{"compound": "Cu3TaSe3S", "space_group": "R3m", "method": "HSE06 hybrid DFT", "calculated minimum direct energy gap [eV]": 3.074}